DFT results

We ran HSE06 on MgBeZn$_{2}$Se$_{4}$ (space group Ama2, no. 40) and found that its cell volume per atom is 22.2 A^3/atom.
When ZrSn$_{3}$S$_{6}$Te$_{2}$ (space group P3m1, no. 156) is calculated with LDA (remark: doubtful: it includes the strain energy of another functional's geometry), the formation energy from the elements is -0.72 eV/atom.
When ordered Sc$_{3}$Mg$_{0.5}$Zn$_{0.5}$O (space group Fm-3m, no. 225) (under biaxial strain of +1.6% in the (110) plane) is calculated with HSE06, the cell volume per atom is 17.7 A^3/atom.
We ran OFR2 on ZrCrSe$_{4}$ (space group P2/m, no. 10) and found that its average DOS within approximately ±0.2 eV of the Fermi level is 0.442 states/eV per atom, its spin polarization near the Fermi level is 53.57 % and its maximum local spin moment is 2.733 μ_B.
We ran PBEsol on CrTa$_{4}$ZrB$_{6}$ (space group P2/m, no. 10) and found that its wavenumber of the lowest-lying optical phonon at the Brillouin zone centre (negative if imaginary) is 135.1 1/cm.
We ran LDA on SrPdBi2O6 (space group R3) and found that its formation energy from the elements is -1.69 eV/atom.
We ran HSE06@PBE on PbZn$_{5}$S$_{6}$ (space group P3m1, no. 156) and found that its calculated direct gap E$_{g}$,dir is 1.868 eV.
We ran PBEsol on GdOH (space group R-3m) (+3% biaxial strain in the (0001) plane, other dimensions held) (remark: doubtful) and found that its average electron effective mass is 8.63 mₑ.
When Ca$_{2}$BiI (space group P3m1, no. 156) is calculated with GW (G0W0 from PBE), the calculated direct gap E$_{g}$,dir is 2.165 eV.
When Fe$_{4}$Pt$_{3}$Pd (space group C2/m, no. 12) is calculated with PET-OMat-S (machine-learned potential), the formation energy from the elements is -0.19 eV/atom.
When B$_{4}$N$_{2}$PBi (space group Cm, no. 8) is calculated with PBEsol, the calculated E$_{gap}$ is 0.00 eV.
When ordered Hf$_{0.5}$Ti$_{0.5}$S$_{2}$ (space group I-4, no. 82) is calculated with GW (G0W0 from PBE), the calculated direct gap E$_{g}$,dir is 3.380 eV.
When Co$_{2}$NiPt$_{3}$ (space group P3m1, no. 156) is calculated with MACE-MPA-0 (machine-learned potential), the cell volume per atom is 13.7 A^3/atom.
We ran r²SCAN on IrNiCu$_{3}$Al$_{5}$ (space group Cm, no. 8) and found that its cell volume per atom is 13.7 A^3/atom.
We ran SOGGA on Cu$_{6}$Sn (space group R-3m, no. 166) (under biaxial strain of +1.5% in the (10-10) plane) and found that its cell volume per atom is 12.8 A^3/atom.
When Pb$_{2}$FeNbO$_{6}$ (space group Fm-3m, no. 225) is calculated with PBEsol (remark: not the ground state), the magnetic moment is 0.48 μB per atom.
We ran PET-OMat-S (machine-learned potential) on YPd2Al3 (space group P6/mmm) and found that its formation energy from the elements is -0.85 eV/atom.
When Ag3InP2O8 (space group C2/m) (+1.5% biaxial strain in the (001) plane) is calculated with r²SCAN, the harmonic mean of the directional hole effective masses is 2.706 mₑ, the total energy per atom referenced to zero strain is 1.521 meV per atom and the average in-plane normal stress (+ tensile, − compressive) is 1.317 GPa.
When B2 IrAl (space group Pm-3m, no. 221) (external pressure of 8 GPa) is calculated with MACE-MPA-0 (machine-learned potential), the cell volume per atom is 13.3 A^3/atom.
We ran MACE-MPA-0 (machine-learned potential) on CuZrP2 (space group P4/nmm) and found that its cell volume per atom is 15.0 A^3/atom.
We ran HSE12s on L12 TiPd$_{3}$ (space group Pm-3m, no. 221) ([111] axis strained uniaxially by -2.4%) and found that its calculated E$_{gap}$ is 0.00 eV.
When C$_{14}$H$_{18}$Au$_{2}$Cl$_{4}$N$_{2}$ (space group C2/m, no. 12) (+1.5% equibiaxial strain in (001), other strain components zero) is calculated with PET-OMat-S+D3(BJ) (machine-learned potential), the total energy per atom referenced to zero strain is 0.536 meV per atom and the average in-plane normal stress (+ tensile, − compressive) is 0.429 GPa.
We ran PBEsol+DMFT on Mn$_{6}$BGe$_{2}$ (space group P-62m, no. 189) (+1.5% [11-20] uniaxial strain, lateral dimensions fixed) and found that its largest long-lived d-shell local moment in the paramagnetic state is 2.960 μ_B and its maximum short-time (τ = 0) d-shell moment is 3.259 μ_B.
We ran PET-MAD-S 1.6 (machine-learned potential) on ordered LaGe$_{0.25}$Si$_{0.75}$ (space group Pmm2, no. 25) (under biaxial strain of -0.75% in the (001) plane) and found that its cell volume per atom is 25.6 A^3/atom.
We ran LDA on Y$_{4}$SnPTe$_{2}$ (space group Imma, no. 74) (C2/m-ordered, unlike-pair fraction 62%) (remark: doubtful: it includes the strain energy of another functional's geometry) and found that its formation energy from the elements is -1.28 eV/atom.
We ran rVV10 on C6H9N5Pd (space group P-1) (at 8 GPa) (remark: doubtful) and found that its harmonic mean of the directional hole effective masses is 2.014 mₑ.
When CoAu$_{7}$Si$_{2}$ (space group I4/mmm, no. 139) is calculated with PBEsol+DMFT, the largest long-lived d-shell local moment in the paramagnetic state is 1.927 μ_B and the maximum short-time (τ = 0) d-shell moment is 1.988 μ_B.
We ran r²SCAN+D3(BJ) on CH8N4O4Te (space group P-1) and found that its cell volume per atom is 9.2 A^3/atom.
When WMo$_{2}$TaO$_{8}$ (space group P2/m, no. 10) (+3.38% [100]/[001] shear strain) is calculated with r²SCAN, the average DOS within approximately ±0.4 eV of the Fermi level is 0.420 states/eV per atom, the total energy per atom referenced to zero strain is 12.59 meV per atom and the τ is 10.65 GPa.
We ran GW (G0W0 from PBE) on CSe$_{2}$ (space group Pa-3, no. 205) (external pressure of 1 GPa) and found that its calculated direct gap E$_{g}$,dir is 3.952 eV.
When MgCoCuZn (space group Pmmm, no. 47) is calculated with SevenNet-l3i5 (machine-learned potential), the cell volume per atom is 13.4 A^3/atom.
We ran HSE06+D3 on C14H14N4O6 (space group P-1) (at 2 GPa) and found that its calculated E$_{gap}$ is 3.53 eV.